Simulation summary

* MgCd$_4$O$_5$ (I-4), n-type carriers: HSE06 + spin-orbit coupling Seebeck coefficient at 900 K and a carrier concentration of 1e+18 cm⁻³ -451 μV/K, Seebeck coefficient at 900 K and a carrier concentration of 1e+19 cm⁻³ -258 μV/K, Seebeck coefficient at 900 K and a carrier concentration of 1e+20 cm⁻³ -100 μV/K
* Ca$_{12}$Al$_{14}$O$_{33}$ (I-4), n-type carriers: r2SCAN + spin-orbit coupling Seebeck coefficient at 900 K and a carrier concentration of 1e+18 cm⁻³ -557 μV/K, Seebeck coefficient at 900 K and a carrier concentration of 1e+19 cm⁻³ -360 μV/K, Seebeck coefficient at 900 K and a carrier concentration of 1e+20 cm⁻³ -174 μV/K
* SbSeS$_5$ (P1), n-type carriers: HSE06 + spin-orbit coupling Seebeck coefficient at 900 K and a carrier concentration of 1e+18 cm⁻³ -652 μV/K, Seebeck coefficient at 900 K and a carrier concentration of 1e+19 cm⁻³ -453 μV/K, Seebeck coefficient at 900 K and a carrier concentration of 1e+20 cm⁻³ -256 μV/K, Seebeck coefficient at 900 K and a carrier concentration of 1e+21 cm⁻³ -65 μV/K
* Ag2BeSnSe4 (I-42m), electrons: r2SCAN + spin-orbit coupling (remark: The undoped crystal's own electrons and holes change the coefficient by 10 μV/K or more up to 10¹⁹ per cm³ at 600 K and up to 10¹⁹ at 900 K, and the second set's often at heavier doping and lower temperature too. Those values hang on the gap, and on giving electrons and holes the same relaxation time. r2SCAN usually makes a gap too narrow. HSE06 gives these bands a gap of 0.64 eV) Seebeck coefficient at 900 K and a carrier concentration of 1e+18 cm⁻³ -103 μV/K, Seebeck coefficient at 900 K and a carrier concentration of 1e+19 cm⁻³ -135 μV/K, Seebeck coefficient at 900 K and a carrier concentration of 1e+20 cm⁻³ -155 μV/K
* BaLa$_2$O$_4$ (Fd-3m), n-type carriers: HSE06 + spin-orbit coupling Seebeck coefficient at 900 K and a carrier concentration of 1e+18 cm⁻³ -575 μV/K, Seebeck coefficient at 900 K and a carrier concentration of 1e+19 cm⁻³ -379 μV/K, Seebeck coefficient at 900 K and a carrier concentration of 1e+20 cm⁻³ -204 μV/K, Seebeck coefficient at 900 K and a carrier concentration of 1e+21 cm⁻³ -108 μV/K
* BaZn(CO3)2 (R-3), electrons: r2SCAN + spin-orbit coupling Seebeck coefficient at 900 K and a carrier concentration of 1e+18 cm⁻³ -616 μV/K, Seebeck coefficient at 900 K and a carrier concentration of 1e+19 cm⁻³ -419 μV/K, Seebeck coefficient at 900 K and a carrier concentration of 1e+20 cm⁻³ -227 μV/K, Seebeck coefficient at 900 K and a carrier concentration of 1e+21 cm⁻³ -78 μV/K
* AgGaTeSe (I2$_1$2$_1$2$_1$), p-type conduction: HSE06 + spin-orbit coupling Seebeck coefficient at 900 K and a carrier concentration of 1e+18 cm⁻³ 639 μV/K, Seebeck coefficient at 900 K and a carrier concentration of 1e+19 cm⁻³ 443 μV/K, Seebeck coefficient at 900 K and a carrier concentration of 1e+20 cm⁻³ 257 μV/K, Seebeck coefficient at 900 K and a carrier concentration of 1e+21 cm⁻³ 111 μV/K
* GaAlSb2 (P-4m2), electrons: r2SCAN + spin-orbit coupling (remark: The undoped crystal's own electrons and holes change the coefficient by 10 μV/K or more up to 10¹⁸ per cm³ at 900 K, and the second set's often at heavier doping and lower temperature too. Those values hang on the gap, and on giving electrons and holes the same relaxation time. r2SCAN usually makes a gap too narrow. HSE06 gives these bands a gap of 0.86 eV) Seebeck coefficient at 900 K and a carrier concentration of 1e+18 cm⁻³ -305 μV/K, Seebeck coefficient at 900 K and a carrier concentration of 1e+19 cm⁻³ -299 μV/K, Seebeck coefficient at 900 K and a carrier concentration of 1e+20 cm⁻³ -159 μV/K